First-principles data

Q: What does scalar-relativistic CCSD(T) give for a single gas-phase pair of neutral In and Hg atoms (most stable electronic state found, E = 0 for the dissociated atoms) (remark: not checked against measurements)?
A: The interaction energy at a separation of 0.9 Å is 520.2 eV, the interaction energy at a separation of 1 Å is 333.1 eV, the interaction energy at a separation of 1.1 Å is 217.4 eV, the interaction energy at a separation of 1.2 Å is 143.9 eV, the interaction energy at a separation of 1.3 Å is 94.15 eV and the interaction energy at a separation of 1.4 Å is 61.82 eV.

Q: What does scalar-relativistic PBE0 give for a single gas-phase pair of neutral B and Ag atoms (most stable electronic state found, E = 0 for the dissociated atoms) (remark: not checked against measurements)?
A: The interaction energy at a separation of 1.5 Å is 1.495 eV, the interaction energy at a separation of 1.6 Å is 0.084 eV and the interaction energy at a separation of 1.8 Å is -1.341 eV.

Q: What does scalar-relativistic Hartree-Fock give for an isolated pair of neutral Nb and Lu atoms (lowest electronic state found, relative to the separate atoms) (remark: not checked against measurements)?
A: The interaction energy at a separation of 1.4 Å is 37.90 eV, the interaction energy at a separation of 1.5 Å is 24.84 eV, the interaction energy at a separation of 1.6 Å is 16.38 eV, the interaction energy at a separation of 1.8 Å is 7.439 eV, the interaction energy at a separation of 2 Å is 3.300 eV and the interaction energy at a separation of 2.2 Å is 1.042 eV.

Q: What does scalar-relativistic r²SCAN give for a single gas-phase pair of neutral V and Sr atoms (most stable electronic state found, E = 0 for the dissociated atoms) (remark: not checked against measurements; r2SCAN's free V atom has a configuration that isn't the lowest in CCSD(T))?
A: The interaction energy at a separation of 2.6 Å is -0.609 eV.

Q: What does scalar-relativistic CCSD(T) give for a single gas-phase pair of neutral F and Xe atoms (most stable electronic state found, E = 0 for the dissociated atoms) (remark: not checked against measurements)?
A: The interaction energy at a separation of 0.2 Å is 8776.4 eV, the interaction energy at a separation of 0.25 Å is 5407.7 eV, the interaction energy at a separation of 0.3 Å is 3580.4 eV, the interaction energy at a separation of 0.35 Å is 2499.8 eV, the interaction energy at a separation of 0.4 Å is 1789.4 eV and the interaction energy at a separation of 0.45 Å is 1295.4 eV.

Q: What does scalar-relativistic PBE0 give for a single gas-phase pair of neutral Cr and Ir atoms (most stable electronic state found, E = 0 for the dissociated atoms) (remark: not checked against measurements)?
A: The interaction energy at a separation of 0.3 Å is 10206.7 eV, the interaction energy at a separation of 0.35 Å is 6792.1 eV, the interaction energy at a separation of 0.4 Å is 4617.3 eV, the interaction energy at a separation of 0.45 Å is 3227.9 eV, the interaction energy at a separation of 0.5 Å is 2321.7 eV and the interaction energy at a separation of 0.6 Å is 1266.4 eV.

Task: estimate the scalar-relativistic PBE0 result for a single gas-phase pair of neutral S and Mn atoms (most stable electronic state found, E = 0 for the dissociated atoms) (remark: not checked against measurements).
Answer: interaction energy at a separation of 0.2 Å 7680.3 eV, interaction energy at a separation of 0.25 Å 4893.6 eV, interaction energy at a separation of 0.3 Å 3203.2 eV, interaction energy at a separation of 0.35 Å 2178.1 eV, interaction energy at a separation of 0.4 Å 1529.9 eV and interaction energy at a separation of 0.45 Å 1101.4 eV

Task: estimate the scalar-relativistic MP2 result for an isolated pair of neutral Na and K atoms (lowest electronic state found, relative to the separate atoms) (remark: not checked against measurements).
Answer: interaction energy at a separation of 0.125 Å 10550.5 eV, interaction energy at a separation of 0.15 Å 7732.2 eV, interaction energy at a separation of 0.2 Å 4491.3 eV, interaction energy at a separation of 0.25 Å 2819.2 eV, interaction energy at a separation of 0.3 Å 1894.5 eV and interaction energy at a separation of 0.35 Å 1351.1 eV

Task: estimate the scalar-relativistic PBE0 result for a single gas-phase pair of neutral Si and Ca atoms (most stable electronic state found, E = 0 for the dissociated atoms) (remark: not checked against measurements).
Answer: interaction energy at a separation of 1.6 Å 6.820 eV, interaction energy at a separation of 1.8 Å 3.202 eV, interaction energy at a separation of 2 Å 1.192 eV, interaction energy at a separation of 2.2 Å -0.242 eV and interaction energy at a separation of 2.4 Å -1.214 eV

Q: What does scalar-relativistic ωB97M-V give for a single gas-phase pair of neutral Fe and Y atoms (most stable electronic state found, E = 0 for the dissociated atoms) (remark: not checked against measurements)?
A: The interaction energy at a separation of 2 Å is 0.051 eV.

Task: estimate the scalar-relativistic LDA result for a single gas-phase pair of neutral S and Os atoms (most stable electronic state found, E = 0 for the dissociated atoms) (remark: not checked against measurements; lacks spin-orbit coupling, which matters here).
Answer: interaction energy at a separation of 1 Å 120.4 eV, interaction energy at a separation of 1.1 Å 72.88 eV, interaction energy at a separation of 1.2 Å 42.52 eV, interaction energy at a separation of 1.3 Å 23.49 eV, interaction energy at a separation of 1.4 Å 11.47 eV and interaction energy at a separation of 1.5 Å 3.900 eV

Task: estimate the scalar-relativistic MP2 result for an isolated pair of neutral Rh and Hg atoms (lowest electronic state found, relative to the separate atoms) (remark: not checked against measurements).
Answer: interaction energy at a separation of 0.4 Å 8081.2 eV, interaction energy at a separation of 1 Å 286.1 eV, interaction energy at a separation of 1.1 Å 184.7 eV, interaction energy at a separation of 1.2 Å 120.4 eV, interaction energy at a separation of 1.3 Å 79.13 eV and interaction energy at a separation of 1.4 Å 51.19 eV